First-principles data

CdCr₂VO₆ (R3), [112̄0] axis strained by +3%, remaining dimensions unchanged
functional: DFT-HSE06
calculated E_gap: 2.38 eV

AuGaSe₂ (C2/m), using the AuAlSe₂ cell parameters
functional: DFT-HSE06
calculated E_gap: 0.88 eV

Mg3Nb2O8 (C2/m)
functional: TPSS
calculated E_gap: 4.61 eV

Cs₂TlCl₅ (I4mm), under uniaxial strain of +0.75% in the [110] direction
functional: r2SCAN0
calculated E_gap: 4.49 eV

KMgBiI₆ (P312), under an applied pressure of 3 GPa
functional: DFT-HSE06
calculated E_gap: 3.44 eV

BiTl₂FeO₆ (P1), spin spiral with a rotation angle of 120°
functional: DFT-HSE06
calculated E_gap: 1.72 eV

LiAuBr₂ (R3̄m)
functional: GW (G0W0@r2SCAN)
calculated E_gap: 5.00 eV

CaK₂I₄ (C2/m), using the CaTl₂I₄ cell parameters
functional: DFT-HSE06
calculated E_gap: 4.61 eV

Zr₂MnPt₉ (P4/mmm)
functional: DFT-HSE06
calculated E_gap: 0.00 eV

ZrPdGe (P6̄m2)
functional: DFT-r2SCAN
calculated E_gap: 0.00 eV

Ga₂NP (Pmn2₁)
functional: DFT-HSE06
calculated E_gap: 0.41 eV

stannite Cu2CdSnS4 (I-42m), -1% uniaxial strain along [100]
functional: DFT-HSE06
calculated E_gap: 1.25 eV
measured: unstrained Cu2CdSnS4 (tetragonal, I-42m): band gap = 1.39 eV

MgMnRu₂ (R3̄m), (0001) in-plane biaxial strain of +3%, no out-of-plane cell relaxation
functional: DFT-HSE06
calculated E_gap: 0.00 eV

AgSi₂As₃ (Cc)
functional: DFT-PBEsol
calculated E_gap: 0.00 eV

C₆F₈O₄ (P1̄), under uniaxial strain of +3% in the [100] direction
functional: HSE06+D3
calculated E_gap: 4.49 eV

CaLa₂O₄ (Fd3̄m)
functional: sX-LDA
calculated E_gap: 4.97 eV

Cd₆Zn (R3̄)
functional: DFT-PBEsol
calculated E_gap: 0.00 eV

AuCuIn₂Bi₄ (P3m1), +1% equibiaxial strain in (0001)
functional: N12
calculated E_gap: 0.00 eV

K₂MgCl₂I₂ (I4/mmm), under an applied pressure of 2 GPa
functional: QSGW
calculated E_gap: 7.07 eV

BaCaGeS₄ (P2₁/m), under uniaxial strain of -3% in the [100] direction
functional: DFT-HSE06
calculated E_gap: 3.61 eV

Sr2NiTaO6 (Fm-3m), spins ferromagnetic
functional: DFT-PBEsol
calculated E_gap: 0.00 eV

LiNbO3-type ZnGeO₃, under an applied pressure of 4.5 GPa
functional: TPSSh
calculated E_gap: 3.18 eV

C₁₈H₈N₄O₂ (C2/m), under an applied pressure of 1 GPa
functional: DD-r2SCANH
calculated E_gap: 3.74 eV

LaAg5Se4 (C2/m)
functional: DFT-HSE06
calculated E_gap: 0.58 eV